Calculated properties

Crystal; Space group; Case; Method; Remark; Result; experiment
rhombohedral ordered Mg0.25Zn0.75Se0.25Te0.75; R3m, no. 160; -; DFT (PBEsol); -; K0 50 GPa; -
perovskite CrYO3; -; +1.6% strain along [100], no Poisson relaxation; hybrid DFT (HSE06); not the ground state; calculated bandgap 4.0 eV; -
tetragonal Ag5ZrMg4; P4/mmm, no. 123; biaxial ε∥ = +0.5%, (110) plane; DFT (PBEsol); -; "DOS within ~0.2 eV of EF 0.473 states/eV per atom; ΔE vs. the undeformed cell 0.382 meV/atom; mean in-plane stress (negative in compression) 0.728 GPa"; -
hexagonal Co3Hf2Si; P6_3/mmc, no. 194; -; hybrid DFT (HSE06); -; calculated bandgap 0.0 eV; -
monoclinic VNb2ZrN4; P2/m, no. 10; ferromagnetic; optB88-vdW; -; magnetization M 0.2 μ_B/atom; -
orthorhombic MoN; Pnma, no. 62; -; WC; doubtful: it includes the strain energy of another functional's geometry; E_f -0.6 eV atom⁻¹; MoN (phase not stated): formation enthalpy -17 kcal/mol
Nb2Mn; I4/mmm; -; LAK; -; V/N 17 Å³/atom; -
cubic CoZrLiSi; F-43m, no. 216; -; DFT (r2SCAN); -; K0 152 GPa; -